Calculated properties

compound & theory & remark & result \\
\hline
single Na atom on free-standing monolayer 1H-WS2 with a V_WS6 vacancy complex (one W and its six S neighbours missing) & rev-vdW-DF2 on r2SCAN+rVV10 geometries & not checked against measurements; may not be converged; the empty opening is metastable; assumes that the spin changes freely; leaving the opening costs more & through-sheet diffusion barrier from where the atom lands 0.37 eV; permeation barrier across the sheet, referenced to the lowest-energy site 0.33 eV \\
1H-NbS2 monolayer, free-standing, with one top-side S point vacancy and one Fe atom & rev-vdW-DF2 & not checked against measurements; a trap on the path costs more to leave; assumes that the spin changes freely & penetration barrier from above, relative to the landing site 1.27 eV; crossing barrier from the lower face to the upper face, with the landed adatom as initial state 1.73 eV \\
one Ga atom on a free-standing octahedral (1T) PtSe2 monolayer missing one Se atom from its upper face & HSE06+rVV10 on r2SCAN+rVV10 geometries & not checked against measurements; may not be converged; from below, a trap on the path costs more to leave; leaving the opening costs more & penetration barrier from above, relative to the landing site 2.00 eV; crossing barrier from the lower face to the upper face, with the landed adatom as initial state 0.55 eV \\
1H-WS2 monolayer, free-standing, with one top-side S point vacancy and one Ir atom & RPBE on r2SCAN+rVV10 geometries & not checked against measurements; from below, a trap on the path costs more to leave & penetration barrier from above, relative to the landing site 4.99 eV; crossing barrier from the lower face to the upper face, with the landed adatom as initial state 2.69 eV \\